Computed values

* the fcc Cu(111) / one sheet of 2H-MoS2 / fcc Cu(111) junction, listed from the bottom up, matched at 19:12:19 surface cells, strained by up to 0.1%, each crystal's close-packed rows turned from the last one's by 7° then 7°, the two leads twinned, taking the sheet's zigzag rows: r2SCAN+rVV10 (remark: an idealized interface) interlayer spacing (between the 2H-MoS2 and the upper Cu) 2.30 Å, shortest S-Cu distance (between the 2H-MoS2 and the upper Cu) 2.30 Å, shortest Mo-Cu distance (between the 2H-MoS2 and the upper Cu) 3.89 Å
* junction with 4 atomic layers of NaCl-type TiN(001) sandwiched between bcc W(110) electrodes, listed from the bottom up, matched at 15:12:15 surface cells, strained by up to 2.2%, each crystal's close-packed rows turned from the last one's by 8° then 8°: r2SCAN meta-GGA (remark: an idealized interface) interlayer spacing (between the lower W and the TiN) 2.09 Å, shortest W-N distance (between the lower W and the TiN) 2.10 Å, shortest W-Ti distance (between the lower W and the TiN) 2.65 Å
* the fcc Rh(111) / 4 atomic planes of rock-salt TiC(001) / fcc Rh(111) junction, listed from the bottom up, matched at 15:10:15 surface cells, strained by up to 1.4%, each crystal's close-packed rows turned from the last one's by 4° then 4°, the two leads twinned: r2SCAN meta-GGA (remark: an idealized interface) interlayer spacing (between the lower Rh and the TiC) 2.15 Å, shortest Rh-C distance (between the lower Rh and the TiC) 2.08 Å, shortest Rh-Ti distance (between the lower Rh and the TiC) 2.49 Å
* bcc Mo(110) / one sheet of 2H-MoS2 / bcc Mo(110) junction, listed from the bottom up, matched at 6:5:6 surface cells, strained by up to 1.5%, each crystal's close-packed rows turned from the last one's by 19° then 19°, taking the sheet's zigzag rows: r2SCAN+rVV10 (remark: an idealized interface) interlayer spacing (between the lower Mo and the 2H-MoS2) 2.19 Å, shortest Mo-S distance (between the lower Mo and the 2H-MoS2) 2.43 Å, shortest Mo-Mo distance (between the lower Mo and the 2H-MoS2) 3.63 Å
* the fcc Rh(111) / Os2Al3-type Ru2Al3(110) junction, listed from the bottom up, matched at 15:3 surface cells, strained by up to 1.5%, each crystal's close-packed rows turned from the last one's by 25°: r2SCAN meta-GGA (remark: an idealized interface) interlayer spacing (between the lower Rh and the upper Ru2Al3) 2.23 Å, shortest Rh-Al distance (between the lower Rh and the upper Ru2Al3) 2.36 Å, shortest Rh-Ru distance (between the lower Rh and the upper Ru2Al3) 2.43 Å
* fcc Cu(111) / Pmmn Cu3Al(100) junction, listed from the bottom up, matched at 4:1 surface cells, strained by up to 1.1%, close-packed rows parallel: r2SCAN meta-GGA (remark: an idealized interface) interlayer spacing (between the lower Cu and the upper Cu3Al) 2.08 Å, shortest Cu-Al distance (between the lower Cu and the upper Cu3Al) 2.56 Å, shortest Cu-Cu distance (between the lower Cu and the upper Cu3Al) 2.54 Å
* L12 Al3Sc(111) / 4 atomic planes of rock-salt TiN(001) / L12 Al3Sc(111) junction, listed from the bottom up, matched at 3:10:3 surface cells, strained by up to 2.3%, close-packed rows parallel, the two leads aligned: r2SCAN meta-GGA (remark: an idealized interface) interlayer spacing (between the TiN and the upper Al3Sc) 2.56 Å, shortest N-Al distance (between the TiN and the upper Al3Sc) 2.08 Å, shortest N-Sc distance (between the TiN and the upper Al3Sc) 2.35 Å, shortest Ti-Al distance (between the TiN and the upper Al3Sc) 2.81 Å, shortest Ti-Sc distance (between the TiN and the upper Al3Sc) 3.02 Å
* fcc Cu(111) / 4 atomic planes of fcc Rh(111) / fcc Cu(111) junction, listed from the bottom up, strained by up to 3.9%, close-packed rows parallel, the two leads aligned: r2SCAN meta-GGA (remark: an idealized interface) interlayer spacing (between the lower Cu and the Rh) 2.17 Å, shortest Cu-Rh distance (between the lower Cu and the Rh) 2.63 Å
* CsCl-type NiAl(110) / Si-terminated fluorite NiSi2(111) junction, listed from the bottom up, matched at 12:11 surface cells, strained by up to 1.8%, each crystal's close-packed rows turned from the last one's by 6°: r2SCAN meta-GGA (remark: an idealized interface) interlayer spacing (between the lower NiAl and the upper NiSi2) 2.01 Å, shortest Al-Si distance (between the lower NiAl and the upper NiSi2) 2.39 Å, shortest Al-Ni distance (between the lower NiAl and the upper NiSi2) 2.74 Å, shortest Ni-Si distance (between the lower NiAl and the upper NiSi2) 2.19 Å, shortest Ni-Ni distance (between the lower NiAl and the upper NiSi2) 2.52 Å
* the CsCl-type RuAl(110) / 4 atomic planes of hcp Ru(0001) / CsCl-type RuAl(110) junction, listed from the bottom up, matched at 5:10:5 surface cells, strained by up to 3.2%, close-packed rows parallel: r2SCAN meta-GGA (remark: an idealized interface) interlayer spacing (between the Ru and the upper RuAl) 2.23 Å, shortest Ru-Al distance (between the Ru and the upper RuAl) 2.61 Å, shortest Ru-Ru distance (between the Ru and the upper RuAl) 2.54 Å
* Si-terminated fluorite CoSi2(111) / C54 TiSi2(001) junction, listed from the bottom up, matched at 7:4 surface cells, strained by up to 2.3%, each crystal's close-packed rows turned from the last one's by 10°, with a the shortest axis and c the longest: r2SCAN meta-GGA (remark: an idealized interface) interlayer spacing (between the lower CoSi2 and the upper TiSi2) 1.60 Å, shortest Si-Si distance (between the lower CoSi2 and the upper TiSi2) 2.39 Å, shortest Si-Ti distance (between the lower CoSi2 and the upper TiSi2) 2.45 Å, shortest Co-Si distance (between the lower CoSi2 and the upper TiSi2) 2.26 Å, shortest Co-Ti distance (between the lower CoSi2 and the upper TiSi2) 2.67 Å
* fcc Rh(111) / 1 atomic plane of hcp Ru(0001) / fcc Rh(111) junction, listed from the bottom up, strained by up to 0.4%, close-packed rows parallel, the two leads twinned: r2SCAN meta-GGA (remark: an idealized interface) interlayer spacing (between the lower Rh and the Ru) 2.14 Å, shortest Rh-Ru distance (between the lower Rh and the Ru) 2.65 Å
* Pd3Si-terminated Fe2P-type Pd2Si(0001) / 7 atomic planes of N-terminated rock-salt TiN(111) / Pd3Si-terminated Fe2P-type Pd2Si(0001) junction, listed from the bottom up, matched at 3:13:3 surface cells, strained by up to 2.6%, each crystal's close-packed rows turned from the last one's by 7° then 7°, the two leads twinned: r2SCAN meta-GGA (remark: an idealized interface) interlayer spacing (between the lower Pd2Si and the TiN) 1.81 Å, shortest Si-N distance (between the lower Pd2Si and the TiN) 1.75 Å, shortest Si-Ti distance (between the lower Pd2Si and the TiN) 2.72 Å, shortest Pd-N distance (between the lower Pd2Si and the TiN) 2.07 Å, shortest Pd-Ti distance (between the lower Pd2Si and the TiN) 2.83 Å
* hcp Ru(0001) / Ti-terminated C49 TiSi2(010) junction, listed from the bottom up, matched at 12:6 surface cells, strained by up to 1.8%, each crystal's close-packed rows turned from the last one's by 14°: r2SCAN meta-GGA (remark: an idealized interface) interlayer spacing (between the lower Ru and the upper TiSi2) 2.15 Å, shortest Ru-Si distance (between the lower Ru and the upper TiSi2) 2.47 Å, shortest Ru-Ti distance (between the lower Ru and the upper TiSi2) 2.39 Å
* bcc Ta(110) / C11b MoSi2(110) junction, listed from the bottom up, matched at 7:3 surface cells, strained by up to 1.6%, each crystal's close-packed rows turned from the last one's by 6°: r2SCAN meta-GGA (remark: an idealized interface) interlayer spacing (between the lower Ta and the upper MoSi2) 2.32 Å, shortest Ta-Si distance (between the lower Ta and the upper MoSi2) 2.63 Å, shortest Ta-Mo distance (between the lower Ta and the upper MoSi2) 2.73 Å
* hcp Ru(0001) / 4 atomic planes of W2N (fcc metal with ordered N in half of its octahedral holes)(001) / hcp Ru(0001) junction, listed from the bottom up, matched at 15:5:15 surface cells, strained by up to 2.4%, each crystal's close-packed rows turned from the last one's by 4° then 4°: r2SCAN meta-GGA (remark: an idealized interface; a layer is distorted or partly rebuilt; a lower structure may exist) interlayer spacing (between the W2N and the upper Ru) 2.34 Å, shortest N-Ru distance (between the W2N and the upper Ru) 2.27 Å, shortest W-Ru distance (between the W2N and the upper Ru) 2.42 Å